Calculated properties

gas-phase reaction CHF3 → CF2 + HF | RPBE//PBE0-D3(BJ) (remark: the same calculation in ωB97M-V missed its lab check on main-group barriers) | enthalpy of activation at 298 K for a single step 249.3 kJ/mol
the gas-phase reaction AlH(CH3)2 → Al(CH3) + CH4 | r2SCAN+rVV10//PBE0-D3(BJ) (remark: the same calculation in ωB97M-V missed its lab check on main-group barriers) | enthalpy of activation at 298 K for a single step 287.6 kJ/mol
gas-phase reaction TiCp(OMe)3 + H2O → Ti(OH)(OMe)3 + CpH | PBE0-D3(BJ) (remark: not checked against measurements; the barrier from the reactants' complex may be much higher) | enthalpy of activation at 298 K (one step, relative to separated reactants) 73.1 kJ/mol | single-step activation entropy from isolated reactants at T = 298 K, p = 1 bar -155 J/(mol K)
the gas-phase reaction WHCl4 → WCl3 + HCl | r2SCAN-D4//PBE0-D3(BJ) (remark: not checked against measurements; the products need a change of spin) | ΔH‡ (298 K), one step 190.0 kJ/mol
the gas-phase reaction NbCl5 + SiH4 → NbHCl4 + SiH3Cl | PBE0-D3(BJ) (remark: not checked against measurements) | enthalpy of activation at 298 K (one step, relative to separated reactants) 63.5 kJ/mol | single-step activation entropy from isolated reactants at T = 298 K, p = 1 bar -136 J/(mol K)
gas-phase ligand exchange Pt(CH3)2(cod) + BH3 → PtH(CH3)(cod) + BH2CH3, cod: 1,5-cyclooctadiene | ωB97M-V//ωB97X-D3(BJ) (remark: not checked against measurements) | enthalpic barrier at 298 K from infinitely separated reactants along the singlet reaction path -13.7 kJ/mol
the gas-phase reaction SbH2(SMe) → SbH + MeSH | ωB97M(2)//PBE0-D3(BJ) (remark: not checked against measurements; the products need a change of spin) | ΔH‡ (298 K), one step 157.4 kJ/mol
gas-phase reaction TeH(NEtMe) → Te + HNEtMe | ωB97M(2)//PBE0-D3(BJ) (remark: not checked against measurements; the products need a change of spin) | ΔH‡ (298 K), one step 133.7 kJ/mol
the gas-phase protolysis MoO2Cl2 + H2O2 → MoO2(OOH)Cl + HCl | ωB97M-V//ωB97X-D3(BJ) (remark: this method missed its lab check on activation energies) | enthalpic barrier at 298 K from infinitely separated reactants along the singlet reaction path 41.0 kJ/mol
gas-phase reaction Hf(NMe2)3(OtBu) → Hf(NMe2)3(OH) + Me2C=CH2 | ωB97M-V//PBE0-D3(BJ) (remark: not checked against measurements) | ΔH‡ (298 K), one step 256.7 kJ/mol | one-step Gibbs energy of the transition state relative to the reactants at 298 K and 1 bar 257 kJ/mol | one-step Gibbs energy of the transition state relative to the reactants at 500 K and 1 bar 256 kJ/mol | one-step Gibbs energy of the transition state relative to the reactants at 700 K and 1 bar 255 kJ/mol
gas-phase reaction Ge(NEtMe)4 → GeH(NEtMe)3 + MeN=CHMe | PBE0-D3(BJ) (remark: not checked against measurements) | ΔH‡ (298 K), one step 281.2 kJ/mol | one-step activation entropy at 298 K and 1 bar 5 J/(mol K)
the gas-phase reaction CH2CHCHCCH2 → CH2CCHCCH + H2 | ωB97M-V//PBE0-D3(BJ) (remark: this method missed its lab check on main-group barriers) | enthalpy of activation at 298 K for a single step 357.3 kJ/mol
the gas-phase addition WO2Cl2 + SiH4 → WH(O)(SiH3O)Cl2 | ωB97M-V//ωB97X-D3(BJ) (remark: not checked against measurements) | enthalpic barrier at 298 K from infinitely separated reactants along the singlet reaction path 64.5 kJ/mol
gas-phase NH3 activation by IrCl3 through oxidative addition to yield IrH(NH2)Cl3 | ωB97M-V//ωB97X-D3(BJ) (remark: this method missed its lab check on activation energies; strong spin-orbit coupling is left out) | 298 K activation enthalpy for the triplet channel measured from the separated-reactant asymptote -5.2 kJ/mol
the gas-phase reaction Al(OMe)3 + H2S → Al(OMe)2(SH) + MeOH | CCSD(T)//PBE0-D3(BJ) (remark: not checked against measurements; the saddle lies below the separated products; the reactants first form a complex; the barrier from the reactants' complex may be much higher) | enthalpy of activation at 298 K (one step, relative to separated reactants) -15.0 kJ/mol
ligand-exchange pathway from ZrCl$_{4}$ + Si$_{2}$H$_{6}$ to ZrHCl$_{3}$ + SiH$_{3}$SiH$_{2}$Cl in the gas phase | ωB97M-V//ωB97X-D3(BJ) (remark: not checked against measurements) | enthalpic barrier at 298 K from infinitely separated reactants along the singlet reaction path 108.9 kJ/mol
gas-phase reaction SiH3Cl + H2O → SiH2Cl(OH) + H2 | PBE0-D3(BJ) (remark: not checked against measurements; the barrier from the reactants' complex may be much higher) | enthalpy of activation at 298 K (one step, relative to separated reactants) 118.7 kJ/mol | single-step activation entropy from isolated reactants at T = 298 K, p = 1 bar -138 J/(mol K)
vapor-phase conversion of NbCl$_{5}$ to Nb((CH$_{3}$)$_{3}$CNH)Cl$_{4}$ by protonolysis with (CH$_{3}$)$_{3}$CNH$_{2}$ (byproduct HCl) | r2SCAN-D4//ωB97X-D3(BJ) (remark: the same calculation in ωB97M-V missed its lab check on activation energies) | enthalpic barrier at 298 K from infinitely separated reactants along the singlet reaction path 25.9 kJ/mol
gas-phase reaction MoF$_{6}$ + N$_{2}$H$_{4}$ → Mo(NH$_{2}$NH)F$_{5}$ + HF | PBE0-D3(BJ)//ωB97X-D3(BJ) (remark: the same calculation in ωB97M-V missed its lab check on activation energies) | enthalpic barrier at 298 K from infinitely separated reactants along the singlet reaction path 19.4 kJ/mol
gas-phase reaction Al(NEt2)3 + H2O → Al(NEt2)2(OH) + HNEt2 | PBE0-D3(BJ) (remark: not checked against measurements; the saddle lies below the separated products; the reactants first form a complex; the barrier from the reactants' complex may be much higher) | enthalpy of activation at 298 K (one step, relative to separated reactants) -63.6 kJ/mol | single-step activation entropy from isolated reactants at T = 298 K, p = 1 bar -168 J/(mol K)
the gas-phase reaction Al(N(CH3)2)2(iPr-amd) → Al(CH3CH(CH2)NC(CH3)NCH(CH3)CH3)(N(CH3)2) + HN(CH3)2, iPr-amd: N,N'-diisopropylacetamidinate | ωB97M-V//PBE0-D3(BJ) (remark: this method missed its lab check on main-group barriers) | enthalpy of activation at 298 K for a single step 213.9 kJ/mol
gas-phase reaction Si(OCH3)3(CH2CH2CH3) + Si(OH)2(OSiH3)2 → Si(OCH3)2(CH2CH2CH3)(OSi(OH)(OSiH3)2) + CH3OH, second reactant: a molecular model of a geminal silanol; surface modeled: silica | ωB97M-V//ωB97X-D3(BJ) (remark: not checked against measurements) | enthalpic barrier at 298 K from infinitely separated reactants along the singlet reaction path 52.1 kJ/mol
the gas-phase reaction Si(nPr)F3 → SiHF3 + propene | CCSD(T)//PBE0-D3(BJ) (remark: not checked against measurements) | ΔH‡ (298 K), one step 339.3 kJ/mol
the gas-phase reaction SiClI3 → SiClI + I2 | rev-vdW-DF2//ωB97M-V (remark: the same calculation in ωB97M-V missed its lab check on main-group barriers) | enthalpy of activation at 298 K for a single step 252.7 kJ/mol